Simulation summary

formula; space group; system; method; remark; result
H-covered Ge(110) with one adatom bound to each topmost Ge; -; etch step (*Ge)(*GeH)2Ge(OH) + H2O(g) + NH3(g) → (*Ge)(*GeH)Ge(OH)2 + *GeH2 + NH3(g) (H2O breaking the Ge-Ge chain bond, with NH3 as the proton's relay), 1.36 nm² surface cell; transition-state theory on HSE06-D3(BJ)//r²SCAN+rVV10 with a ωB97M-V cluster correction; r2SCAN+rVV10 missed its lab check on barriers; "log10 of the rate constant of crossing the barrier in s⁻¹ (from the adsorbed state, 25 °C) -22.6; log10 of the rate constant of crossing the barrier in s⁻¹ (from the adsorbed state, 250 °C) -8.0; log10 of the rate constant of crossing the barrier in s⁻¹ (from the adsorbed state, 600 °C) -0.2"
ordered Hf0.5Zr0.5O2; Pc, #7; N–Sr defect pair (N_O–Sr_Hf), chemically ordered alloy, most stable configuration at every charge state; HSE; not checked against measurements; "relaxation volume (charge +1, Fermi level at the valence band top) 14.8 Å³; relaxation volume (charge +1, Fermi level at the conduction band bottom) 16.5 Å³; slope of the formation energy with tensile biaxial strain in the (001) plane (charge +1, Fermi level at the valence band top) -175 meV/%; slope of the formation energy with tensile strain under uniaxial stress along [100] (charge +1, Fermi level at the valence band top) -98 meV/%"
vacancy on an O site with N incorporated, near the interface of SiO2 on Si(001) (structure model 3); -; 5.6 Å from interface 1 on the amorphous SiO2 side; TASK; "one site in one model; one charge is only metastable; the same calculation in HSE06 missed its lab check"; transition level above valence band of Si (0/-1) -0.66 eV
zinc blende indium phosphide; -; vacancy–H defect pair (V_P–H_i), C2v-symmetric defect, net charge 0; RPBE at r²SCAN's lattice; "the cell may be too small; may depend on the cell's size and k-points"; mean distance from H to 2 In neighbours (for the defect's H) 2.001 Å
the gas-phase abstraction ReF6 + SiCl3 → ReF5 + SiCl3F; -; -; ωB97X-D3(BJ); -; "Re-F distance (reacting bond in the first reactant) 1.82 Å; Re-F Mayer bond order (reacting bond in the first reactant) 1.07; Hirshfeld charge on the Re in the first reactant 0.92 e"
ordered ZnSe0.25S0.75; P-43m, #215; C atom occupying a Se lattice site, ordered alloy, elemental reference states for all atomic chemical potentials; r²SCAN with HSE06 band edges; not checked against measurements; "formation energy with Fermi level in mid gap 5.41 eV; most stable charge with Fermi level in mid gap -1 e"
cubic boron nitride; -; Ti atom occupying a B lattice site, charge 0, spin 1/2, about D2d symmetry, nucleus: Ti with 4 N at 1.85 Å, part of the defect and with the most spin; HSE; not checked against measurements; "quadrupole coupling eQVzz/h of ⁴⁷Ti 41.8 MHz; field-gradient asymmetry η 0.00"
α-cristobalite SiO2(101) with 4.9 single silanols per nm²; -; band of the O-H stretch of OH bonded to Si (one mode per cell) at the reacting site before the step Hf-O-H* + ZrCl4 → Hf-O-ZrCl3* + HCl (earlier: HfCl4 binds at O-H and loses Cl as HCl, then H2O replaces the grafted group's Cl with OH, releasing HCl (three times)), 1.6 nm² cell; GGA-PBEsol; such values missed their lab check in r2SCAN+rVV10; harmonic wavenumber 3670 cm-1
Ca2Pt2Cd; Immm, #71; -; TASK; not checked against measurements; "ballistic conductance per area (across the (001) plane) 0.347 ×10¹⁵ S/m²; ballistic conductance per area (across the (100) plane) 0.569 ×10¹⁵ S/m²; ballistic conductance per area (across the (010) plane) 0.538 ×10¹⁵ S/m²; ballistic conductance per area (across the (110) plane) 0.577 ×10¹⁵ S/m²; ballistic conductance per area (across the (101) plane) 0.563 ×10¹⁵ S/m²; ballistic conductance per area (across the (011) plane) 0.494 ×10¹⁵ S/m²"
ordered Mg0.5Zn0.5O; Pmc21, #26; Ru atom occupying a Zn lattice site, chemically ordered alloy; r²SCAN; the spin is unsure; "unpaired electrons (charge +3) 1; unpaired electrons (charge +2) 0.0; unpaired electrons (charge 0) 4; local moment on the Ru atom (charge +3, in its PAW sphere) 0.70 μB; local moment on the Ru atom (charge 0, in its PAW sphere) 3.15 μB"
otherwise H-terminated 4H-SiC(000-1); -; reaction GeH4(g) → GeH3* + H* (dissociative adsorption) at two neighbouring top atoms (bare C and bare C), 0.98 nm² surface cell; r²SCAN+rVV10; "its electronic state is in doubt; the saddle covers only part of the step"; "Bader charge of the reacting Ge atom at the transition state 1.20 e; Bader charge of the reacting H atom at the transition state -0.19 e"
single oxygen vacancy with an added NH unit near the amorphous SiO2/amorphous InGaZnO4 heterointerface; -; 2.2 Å from interface 1 on the amorphous InGaZnO4 side; TASK; "one site in one model; a metastable level in HSE06; the glass itself may hold the carrier; the passivant doesn't stay bonded at the defect; the defect moves or rebonds away from this site; includes a wider rearrangement of the stack; an unsure charge correction; the same calculation in HSE06 missed its lab check"; "transition level above valence band of amorphous InGaZnO4 (+5/+4) 0.72 eV; transition level above valence band of amorphous InGaZnO4 (+4/+3) 1.57 eV"
rutile titanium dioxide; P42/mnm, #136; Ru atom occupying a Ti lattice site, charge 0, spin 1, about D2h symmetry, nucleus: O with 1 Ru at 1.95 Å and 2 Ti at 1.99 Å, 1.95 Å from the atom with the most spin, mean of 2 alike; r²SCAN on HSE06 geometries; -; "quadrupole coupling eQVzz/h of ¹⁷O -3.27 MHz; net spin on the atom (in its Voronoi cell) 0.116 electrons"
2H-MoS2; P63/mmc; Y on Mo's site; HSE; not checked against measurements; transition level below conduction band (-1/-2) 0.48 eV
bare AlN(10-10) surface; -; "C atom (bonded to H and 2 C; one of 3 alike) of adsorbed RuCp2 (with a ligand detached from its metal), areal coverage of 1.08 per square nanometer"; r²SCAN+rVV10; partly dissociated, with a bond stretched by over 18%; "bond length C-H 1.08 Å; shortest bond length C-C 1.40 Å; longest bond length C-C 1.44 Å; height above the adsorbate-free surface's top heavy atom 2.8 Å"
INT2 for cleavage of the Si-O bond of the SiO2 model cluster Si(OH)3-OSi(OSiH3)3 by HF plus H3O⁺ in aqueous solution; -; "3 further explicit waters, etchant at 1 mol/L, its parts already together, associative path; at this point: adduct"; B3LYP-D4/C-PCM; -; "Si-O distance (bond to the leaving group) 1.885 Å; Si-F distance (new bond) 1.692 Å; angle between the new bond and the bond to the leaving group 179 degrees"
Cr/Rh(100), single adatom at a close-packed step; -; -; RPBE; "the same calculation in r2SCAN+rVV10 missed its lab check on metal adatoms; functionals disagree on its spin"; adsorption energy at the step's foot, from the free atom (negative if bound) -3.641 eV
amorphous In-Ga oxide (In:Ga = 3:1); -; O atom (bonded to 2 In and 1 Ga at 1.88 to 2.14 Å), defect-free, quenched sample 6; HSE06 on r²SCAN geometries; "such values missed their lab check; a learned potential made the glass"; quadrupole coupling C_Q of ¹⁷O 4.91 MHz
bare θ-TaN(0001), ending in Ta; -; ordered monolayer of the phosphonic acid C10H6F17O3P (R-PO(OH)2 → RPO3H* + ½ H2, R = 1H,1H,2H,2H-perfluorodecyl), 2.69 molecules per nm², 1 per cell; rev-vdW-DF2; "this kind of calculation missed its lab check; such tilts were far too large; a packing that reacted further is lower, so the layer may not last"; tilt of the tails from the surface normal 51 degrees
RuAl; Pm-3m; La on Al's site; r²SCAN; -; "Bader charge of La 0.71 e; magnetic moment of La 0 μB; relaxation volume 12.1 Å³; shortest La-Ru distance 2.63 Å; shortest La-Al distance 3.09 Å"
a-In-Ga-O (cation ratio In:Ga = 1:2); -; "O atom (bonded to 3 Ga; 3.75 Å from the defect) at interstitial H (charge -1; as H on metal; nearest metals Ga at 1.8 Å, In at 2.0 Å, In at 2.7 Å, Ga at 3.2 Å and In at 3.4 Å)"; r²SCAN; "such values missed their lab check; a learned potential made the glass; usually not the lowest form at this charge"; "quadrupole coupling C_Q of ¹⁷O 4.58 MHz; field-gradient asymmetry η 0.29"
Ti2AlN; P63/mmc, #194; Cl trapped at a vacancy of Al, Cl at a site neighboring 3 Ti; r²SCAN; -; "vibrational energy ħω of Cl in the fixed host (lowest of three modes) 28 meV; vibrational energy ħω of Cl in the fixed host (middle of three modes) 28 meV; vibrational energy ħω of Cl in the fixed host (highest of three modes) 31 meV"
cubic indium oxide; -; N atom occupying an O lattice site, net magnetization 0 μB (q = +1), 1 μB (q = 0); HISS; "one charge is never the lowest (negative U); a lower electronic state was found; one vibration describes it poorly; the host also self-traps holes; from an extrapolated curve; such barriers missed their lab check, and real ones can be far lower"; Marcus capture barrier (hole capture at charge 0) 0.18 eV
β-Ga2O3, clean (010) surface; -; ordered monolayer of the thiol C8H18S (R-SH → RS* + H*, R = octyl, H* on a surface anion), coverage 2.91 molecules nm⁻², 2 per surface cell; rev-vdW-DF2; "this kind of calculation missed its lab check; such tilts were far too large"; mean tilt of the tails from the surface normal 58 degrees
amorphous 5:1:6 indium-gallium-zinc oxide; -; O atom (bonded to 2 In and 2 Zn at 1.93 to 2.24 Å), no defects, quench #5; HSE06 on r²SCAN geometries; "such values missed their lab check; a learned potential made the glass"; quadrupole coupling C_Q of ¹⁷O 4.39 MHz
CHC(O)CHC(O)O* + O* -> CC(O)CHC(O)O* + OH* on Pt (111); -; -; harmonic transition-state theory on rev-vdW-DF2; this method missed its lab check on barriers; "log10 of the forward rate constant in s⁻¹ (200 °C, per site at unit coverages) -1.1; log10 of the forward rate constant in s⁻¹ (300 °C, per site at unit coverages) 1.4; log10 of the forward rate constant in s⁻¹ (400 °C, per site at unit coverages) 3.2; log10 of the backward rate constant in s⁻¹ (300 °C, per site at unit coverages) 1.6"
TiTaN2; I41/amd, #141; F hopping between interstitial positions, along the fastest axis, almost isotropic, HF and H2 partial pressures of 1 bar each, dilute-solution approximation, compound formation neglected; r²SCAN + harmonic transition-state theory; "not checked against measurements; the real crystal is probably full of vacancies, unlike this ideal one"; "log10 of the permeability in atoms/(m s) (100 °C) -48.8; log10 of the permeability in atoms/(m s) (400 °C) -19.1; log10 of the permeability in atoms/(m s) (800 °C) -5.3"
the reaction CH3CH(CH3)OH* → CH3C(CH3)OH* + H* on Mo(110) precovered with 2.9 (CH3)3CN per nm²; -; 1.75 nm² cell; harmonic transition-state theory on optB88-vdW//rev-vdW-DF2; "the same calculation in rev-vdW-DF2 missed its lab check on clean surfaces' barriers; may be too fast, as any rise to the separated fragments isn't counted"; "log10 of the forward rate constant in s⁻¹ (200 °C) -1.4; log10 of the forward rate constant in s⁻¹ (300 °C) 0.9; log10 of the forward rate constant in s⁻¹ (400 °C) 2.6; log10 of the reaction probability per collision from the gas (300 °C, if the layer doesn't block it) -11.0"
gaseous Co(CF3)(CO)2; -; name: dicarbonyl(trifluoromethyl)cobalt; ωB97M-V//ωB97X-D3(BJ); "not checked against measurements; a ground state's spin is unsure"; adiabatic ionization energy 7.94 eV
zinc blende gallium arsenide; -; Pt atom occupying a Ga lattice site, charge -2, spin 1/2, about Cs symmetry, nucleus: Ga with 4 As at 2.43 to 2.47 Å, 3.84 Å from the atom with the most spin, mean of 2 alike; DD-PBE0 on HSE06 geometries; -; net spin on the atom (in its Voronoi cell) 0.027 electrons
V_O defect in amorphous In-Ga-Zn oxide, In/Ga/Zn = 10/1/1; -; 177-atom cell, configuration 2; HISS + transition-state theory with r²SCAN prefactors; "a learned potential made the glass; not checked against measurements"; log10 of the diffusivity's Arrhenius prefactor in cm²/s (charge +2, 100 to 400 °C) -2.6
rutile GeO2; P42/mnm; Al on Ge's site, charge -1; r²SCAN + T-matrix; "not checked against measurements; the defect's scattering is probably a little low; a charged defect's resonance can depend on the cell's size"; lowest resonant phonon-scattering frequency (sharp or broad, from the scattering phase shifts) 6.5 THz